Computed values

[r2SCAN+rVV10] WF6 adsorbed on Co(0001) precovered with 1 ML H in fcc hollows, molecular adsorbate, areal density 1.19 nm⁻²: deformation energy of the surface = 0.00 eV, deformation energy of the adsorbate = 0.01 eV, interaction energy of the deformed adsorbate and surface = -0.38 eV, nonlocal dispersion term of the adsorption energy = -0.26 eV
[r2SCAN+rVV10] C2H4 adsorbed on the bare (110) facet of W, molecular adsorbate, areal density 0.88 nm⁻²: deformation energy of the surface = 0.13 eV, deformation energy of the adsorbate = 2.52 eV, interaction energy of the deformed adsorbate and surface = -4.87 eV, nonlocal dispersion term of the adsorption energy = -0.33 eV, zero-point energy change on adsorption = -0.04 eV, highest harmonic wavenumber of the adsorbate = 3070 cm-1
[r2SCAN+rVV10] θ-TaN(0001) with a full layer of NH in the next N sites and adsorbed SiF4, molecular adsorbate, areal density 1.12 nm⁻² (remark: an idealized termination): deformation energy of the surface = 0.01 eV, deformation energy of the adsorbate = 0.00 eV, interaction energy of the deformed adsorbate and surface = -0.28 eV, nonlocal dispersion term of the adsorption energy = -0.20 eV, zero-point energy change on adsorption = 0.01 eV, highest harmonic wavenumber of the adsorbate = 1021 cm-1
[r2SCAN+rVV10] F2 adsorption complex on OH-covered amorphous SiO2, with 4.1 OH groups/nm², molecular adsorbate, areal density 0.69 nm⁻² (remark: one small patch, and a learned potential made the glass; the surface is metastable, as it has a lower form; at best metastable, as a reacted form is lower in r2SCAN+rVV10): deformation energy of the surface = 0.11 eV, deformation energy of the adsorbate = 0.22 eV, interaction energy of the deformed adsorbate and surface = -0.66 eV, nonlocal dispersion term of the adsorption energy = -0.09 eV, zero-point energy change on adsorption = 0.03 eV, highest harmonic wavenumber of the adsorbate = 646 cm-1
[r2SCAN+rVV10] SiMe3Cl adsorbed on bare monoclinic WO3(001), coverage 0.92 per nm², intact: deformation energy of the surface = 0.12 eV, deformation energy of the adsorbate = 0.07 eV, interaction energy of the deformed adsorbate and surface = -0.99 eV, nonlocal dispersion term of the adsorption energy = -0.44 eV
[r2SCAN+rVV10] HfCp2Cl2 adsorbed on hydroxylated monoclinic ZrO2(-111), with 4.5 bridging OH per nm², molecular adsorbate, areal density 0.75 nm⁻² (remark: partly dissociated, with a bond stretched by over 18%; at best metastable, as a reacted form is lower in r2SCAN+rVV10; a bond of the surface opens): deformation energy of the surface = 1.10 eV, deformation energy of the adsorbate = 1.55 eV, interaction energy of the deformed adsorbate and surface = -4.20 eV, nonlocal dispersion term of the adsorption energy = -0.76 eV
[r2SCAN+rVV10] SiPh(OMe)3 adsorbed on hydroxylated anatase TiO2(001), with 4.7 terminal OH per nm², molecular adsorbate, areal density 0.39 nm⁻² (remark: the real surface's reconstruction is left out): deformation energy of the surface = 1.53 eV, deformation energy of the adsorbate = 3.03 eV, interaction energy of the deformed adsorbate and surface = -6.14 eV, nonlocal dispersion term of the adsorption energy = -0.83 eV
[r2SCAN+rVV10] NEt3 adsorbed on TiN(111), with a full layer of NH in the places of the next N, molecular adsorbate, areal density 1.08 nm⁻² (remark: an idealized termination): deformation energy of the surface = 0.02 eV, deformation energy of the adsorbate = 0.03 eV, interaction energy of the deformed adsorbate and surface = -0.63 eV, nonlocal dispersion term of the adsorption energy = -0.45 eV
[r2SCAN+rVV10] aniline adsorbed on bare β-Mo2N(001), molecular adsorbate, areal density 0.69 nm⁻² (remark: the surface is metastable, as it has a lower form): deformation energy of the surface = 0.65 eV, deformation energy of the adsorbate = 1.84 eV, interaction energy of the deformed adsorbate and surface = -5.16 eV, nonlocal dispersion term of the adsorption energy = -0.72 eV
[r2SCAN+rVV10] NH3 adsorbed on Ru(0001), with a quarter layer of O in hcp hollows (2×2), coverage 0.99 per nm², intact: deformation energy of the surface = 0.04 eV, deformation energy of the adsorbate = 0.01 eV, interaction energy of the deformed adsorbate and surface = -1.70 eV, nonlocal dispersion term of the adsorption energy = -0.21 eV, zero-point energy change on adsorption = 0.13 eV, highest harmonic wavenumber of the adsorbate = 3522 cm-1
[r2SCAN+rVV10] HfCp(NMe2)3 adsorbed on β-Si3N4(0001) with 6.0 OH and 6.0 NH per nm², molecular adsorbate, areal density 0.67 nm⁻² (remark: the surface is metastable, as it has a lower form; at best metastable, as a reacted form is lower in r2SCAN+rVV10): deformation energy of the surface = 0.42 eV, deformation energy of the adsorbate = 0.20 eV, interaction energy of the deformed adsorbate and surface = -1.63 eV, nonlocal dispersion term of the adsorption energy = -0.62 eV
[r2SCAN+rVV10] In(NMe2)3 adsorbed on hydroxylated α-Al2O3(0001), with 15.3 bridging OH per nm², molecular adsorbate, areal density 0.73 nm⁻²: deformation energy of the surface = 0.68 eV, deformation energy of the adsorbate = 0.73 eV, interaction energy of the deformed adsorbate and surface = -3.73 eV, nonlocal dispersion term of the adsorption energy = -0.80 eV
[r2SCAN+rVV10] H2S on the clean TiO2-terminated tetragonal SrTiO3(001) surface, molecular adsorbate, areal density 0.83 nm⁻² (remark: the real surface's reconstruction is left out): deformation energy of the surface = 0.07 eV, deformation energy of the adsorbate = 0.00 eV, interaction energy of the deformed adsorbate and surface = -0.75 eV, nonlocal dispersion term of the adsorption energy = -0.15 eV, zero-point energy change on adsorption = 0.07 eV, highest harmonic wavenumber of the adsorbate = 2687 cm-1
[r2SCAN+rVV10] InMe3 adsorbed on hydroxylated hexagonal La2O3(0001), with 10.0 OH per nm², molecular adsorbate, areal density 0.83 nm⁻² (remark: one of several forms of this termination; the surface is metastable, as it has a lower form; a bond of the surface opens): deformation energy of the surface = 0.24 eV, deformation energy of the adsorbate = 0.22 eV, interaction energy of the deformed adsorbate and surface = -2.07 eV, nonlocal dispersion term of the adsorption energy = -0.36 eV
[r2SCAN+rVV10] SiH2(NHtBu)2 adsorbed on bare Ge(100), with buckled dimers (p(2×2)), molecular adsorbate, areal density 0.39 nm⁻²: deformation energy of the surface = 0.30 eV, deformation energy of the adsorbate = 0.38 eV, interaction energy of the deformed adsorbate and surface = -2.05 eV, nonlocal dispersion term of the adsorption energy = -0.66 eV
[r2SCAN+rVV10] AlMe2F adsorbed on bare Cu(111), coverage 1.14 per nm², intact: deformation energy of the surface = 0.03 eV, deformation energy of the adsorbate = 0.40 eV, interaction energy of the deformed adsorbate and surface = -1.48 eV, nonlocal dispersion term of the adsorption energy = -0.39 eV